Computed values

K2SnSe3 [P-1]
functional: r2SCAN+rVV10
dNN(Sn–Se): 2.47 angstrom
dNN(K–Se): 3.28 angstrom